DFT results

Within r2SCAN meta-GGA, the Σ43 (556)[1-10] symmetric tilt grain boundary in bcc W is found to have a minimum W-W internuclear distance of 2.45 Å.